Simulation summary

compound  space group  case  method  remark  result
[Fe(C₂H₄NO₂)(OH)(H₂O)₃](aq)  -  octahedral, quintet, ligand bound by 1 amine N and 1 carboxyl O; ligand, in any protonation state: glycinate  B3LYP-D4/C-PCM with no outer waters  -  Fe-O(carboxy) bond length 2.120 Å; bond length d(Fe–N) to the amine donor 2.225 Å; Fe–O(hydroxo) bond length 1.959 Å; distance from Fe to the nearest coordinated water oxygen 2.273 Å; longest Fe–O(H2O) bond 2.292 Å
cluster of 2 Ru atoms on Si(111) terminated by a single H on each top Si atom  -  lowest form found, including any reaction with the surface  DFT (PBEsol)  the same calculation in r2SCAN+rVV10 missed its lab check; an atom lies within the surface; the lowest form lies wholly beneath the top layer; it reacts with the surface, and a lower structure may well be missing  average adatom–adatom binding energy per atom of the cluster, isolated-adatom reference (positive = attractive) 0.40 eV; formation energy per metal atom (reference: bulk metal) 1.09 eV; cluster binding energy per atom with respect to atoms in vacuum (> 0 if bound) 6.68 eV
tetragonal (P42/nmc) HfO2 with Y on 12.5% of the cation sites and compensating vacancies on 3.12% of the O sites  -  clamped to the polar phase's (001) plane at +2% biaxial strain, in its own lowest orientation, one quasi-random Hf28Y4O62 cell  DFT (PBEsol)  not checked against measurements; the tetragonal cell is distorted, and is tetragonal only on average  shortest pseudocubic lattice parameter 5.076 Å; intermediate pseudocubic lattice parameter 5.156 Å; largest of the three pseudocubic cell lengths 5.344 Å
zinc-blende ZnS  F4̄3m  substitutional P on the S site  r2SCAN meta-GGA  the spin is unsure  number of unpaired electrons (q = 0) 1; number of unpaired electrons (q = -1) 0.0
protonolysis reaction Sc(CH₃O)Cl₂(g) + CH₃OH(g) → Sc(CH₃O)₂Cl(g) + HCl(g)  -  -  ωB97X-D3(BJ)  -  entropy of reaction at 298 K and 1 bar -10.2 J/(mol K); ΔZPE of reaction -11.5 kJ mol⁻¹
one monolayer of SnGeSe₂ in the SnS structure type, oriented with Ge,Se above and Sn,Se below  -  in a form that is relaxed from a start with the two planes slid opposite ways, and the metals close together between the chalcogens, on the polar form's lattice  DFT-LDA  not checked against measurements  energy difference ΔE relative to the polar phase 169.49 meV per 4-atom cell
Cu3Pd  Pm-3m  (111) surface, L12 structure, 17.0 Å slab, relaxed in the 1×1 cell, cut between atomic planes 2.12 Å apart, with Cu and Pd outermost on both sides, for the Cu atom 0.07 Å below the outermost atom  r2SCAN meta-GGA  -  outward displacement from the ideal bulk position -0.04 Å; lateral atomic relaxation from the bulk-truncated position 0.03 Å; QTAIM atomic charge 0.09 e; shortest Cu-Cu interatomic distance 2.548 Å
deposition of Ti₅Si₃(s) from 5 Ti(CH₃)Cl₃(g), 3 SiCl₄(g) and 16 H₂(g) with release of 5 CH₄(g) and 27 HCl(g)  -  -  ωB97M-V with measured sublimation enthalpies and rev-vdW-DF2's formation energy of the solid  this method missed its lab check  enthalpy of reaction at 298 K 13.39 eV
the aqueous cleavage of the Si-N bond of Si(NH2)(OH)2-NHSiH3 (a cluster model of silicon nitride) by F⁻ with NH4⁺  -  3 further explicit waters, etchant at 1 mol/L, its parts already together, associative path  B3LYP-D4/C-PCM  this method missed its lab check; probably overstates the barrier, as another protonated group would leave first; ωB97M-V's Si-N barriers are far below those from measured etch rates  Gibbs energy change at 25 °C on going from the structure at the foot of the ωB97M-V barrier to the one at its top 56.6 kJ mol⁻¹
amorphous In-Zn oxide (In:Zn = 1:3)  -  Zn atom (bonded to 4 O; 3.89 Å from the defect) at an O vacancy holding one H (charge +1; as H on metal; the missing O was bonded to 1 In and 3 Zn; nearest metals Zn at 1.8 Å, In at 2.1 Å, Zn at 2.5 Å, Zn at 2.6 Å and Zn at 2.9 Å)  LAK on r²SCAN geometries  such values missed their lab check; a learned potential made the glass  nuclear quadrupole coupling constant C_Q of ⁶⁷Zn 14.9 MHz
HfO₂ in the antipolar Pbca structure with a cation-site Ti doping level of 6.25%  -  clamped to the polar phase's (001) plane at +1% biaxial strain, in its own lowest orientation, one quasi-random Hf30Ti2O64 cell  DFT-LDA  not checked against measurements  energy above the polar Pca2_1 film -19.9 meV per formula unit
slab model of the orthorhombic Pca21 HfO₂ (100) surface (free-standing, 6 cation layers)  -  polar axis c, 1×2 cell, bare, doped with 2 Sm for Hf and 1 O vacancy per 51 Å² cell, dopants in the second cation layer  r²SCAN+rVV10  not checked against measurements  dopant-induced mean bond-vector change of cation layer 1 (layers counted from the face near the dopants) 0.43 Å; dopant-induced mean bond-vector change of cation layer 2 (layers counted from the face near the dopants) 0.37 Å; dopant-induced mean bond-vector change of cation layer 3 (layers counted from the face near the dopants) 0.11 Å; dopant-induced mean bond-vector change of cation layer 4 (layers counted from the face near the dopants) 0.03 Å; dopant-induced mean bond-vector change of cation layer 5 (layers counted from the face near the dopants) 0.01 Å; dopant-induced mean bond-vector change of cation layer 6 (layers counted from the face near the dopants) 0.01 Å
monoclinic HfO₂(1̄11) hydroxylated to 2.3 bridged and 2.3 terminal OH groups/nm²  -  W atom (in C12H30N4W; bonded to 4 N, and to 2 O of the surface) of reacted W(NtBu)2(NMe2)2 (turned into C12H31N4OW (with OH from the slab, on Hf and O)), coverage 0.57 per nm²  r²SCAN+rVV10  other products may be lower  min. W-N bond distance 1.75 Å; maximum bond distance r_max(W–N) 2.17 Å; minimum adsorbate–substrate bond length d(W–O) 2.09 Å; d_max(W–O_surf) 2.23 Å; vertical offset Δz from the highest non-H atom of the pre-adsorption surface 1.0 Å
substitutional N on the O site near the a-SiO₂/a-InGaZnO₄ interface, model 2  -  3.5 Å into the amorphous InGaZnO4 from interface 2  HSE06 hybrid DFT  one site in one model; a metastable level; the glass itself may hold the carrier; includes a wider rearrangement of the stack; an unsure charge correction; its depth differs with its charge; this method missed its lab check  +4/+3 trap level above the valence band edge of amorphous InGaZnO₄ 0.80 eV
β-Si₃N₄(0001) (6.0 NH₂/nm², 6.0 NH/nm²)  -  C atom (in C4H14N3Zr; bonded to 3 H and N; one of 4 alike) of the adsorbed product of the step N-Zr(NMe2)3* + NH3 → N-Zr(NH2)(NMe2)2* + HNMe2 (earlier: Zr(NMe2)4 binds at N-H and loses NMe2 as HNMe2), coverage 0.67 per nm²  HSE06 ΔSCF on r²SCAN+rVV10 geometries  not checked against measurements; the product may have lower forms  C 1s XPS binding-energy shift referenced to the 8-atom mean for C bonded to 3 H and N in gaseous Zr[N(CH3)2]4 -1.72 eV
a-C:H with a hydrogen content of 36 at.% (simulation cell C₉₆H₅₄)  -  reaction C-C + HBr → C-Br + H-C of one molecule with one C-C bond, at one 1.55 Å bond picked for a low product, with the attacked C bonded to 1 H and 2 C, and the leaving C to 1 H and 3 C at angles of 103°, 114° and 117° to the bond  r²SCAN+rVV10  this method missed its lab check on reaction energies; the glass is a bond-switching model; the molecule splits at another bond first  Gibbs free energy of reaction at 25 °C with each gas at 1 bar 0.64 eV; Gibbs free energy of reaction at 400 °C with each gas at 1 bar 1.23 eV; Gibbs free energy of reaction at 900 °C with each gas at 1 bar 1.99 eV